Computed values

otherwise bare GaN(10-10) with its in-plane lattice constants changed by +1.5%, reaction H* + H* → H2(g) (recombinative desorption) at two bonded surface atoms (Ga-H and N-H), A = 1.35 nm² per surface cell
functional: r²SCAN+rVV10
Bader charge of the reacting Ga atom at the transition state: 1.63 e
Bader charge of the reacting N atom at the transition state: -1.60 e

otherwise clean GaSb(110), reaction AsH2* → AsH* + H* (decomposition of an adsorbed fragment; the group's H moves to a surface Sb atom that is three or more bonds from its site, and its As atom bonds to a surface Ga atom that is two bonds from its site) at two bonded surface atoms (Ga-AsH2 and Sb-H), 1.58 nm² cell
functional: r²SCAN+rVV10
remark: the surface rearranged as it relaxed
Bader charge of the reacting Ga atom at the transition state: 0.45 e
Bader charge of the reacting Sb atom at the transition state: -0.15 e
Bader charge of the reacting As atom at the transition state: -0.18 e
Bader charge of the reacting H atom at the transition state: -0.13 e